Computed values

At the r2SCAN meta-GGA level, a neutral Cu vacancy in CsCuC2 (P42/mmc) (32-atom cell, from the pure elements) shows a formation energy of 3.55 eV.
At the HSE06 hybrid DFT level, the (101) surface of Cs2TcBr4I2 (I4/mmm) (12.4 Å film) shows a calculated band gap of 0.00 eV.
According to DFT (PBEsol), HfZr2CoNi2Al3 (Amm2, No. 38) has a volume of 15.4 Å³/atom.
According to r2SCAN meta-GGA, a tantalum dopant on a vanadium site in Zr2V3Ir (R-3m, No. 166) (1 out of 12) has a lattice constant a of 5.206 Å, a lattice constant c of 12.82 Å, a mean distance from the doped site to its 6 nearest neighbours of 2.658 Å and a change in volume per atom of 1.430 %.
According to HSE06 hybrid DFT, Ta2NbGaN (Cmc2_1, No. 36) has a volume of 14.3 Å³/atom.
At the DFT (PBEsol) level, Ac4Cu4O4SeS3 (I4mm) shows a hole mass (harmonic mean over directions) of 0.630 m_e and an energy of mixing from AcCuOS and AcCuOSe in the P4/nmm structure of -0.120 meV/atom.
At the HSE06 hybrid DFT level, CuInGa3 (P2_1/m, No. 11) shows a calculated band gap of 0.00 eV.
According to DFT (PBEsol), the (110) surface of Mg2Rh (I4/mmm) (4.5 Å film) has a density of states within about 0.2 eV of the Fermi level of 0.777 states/eV per atom.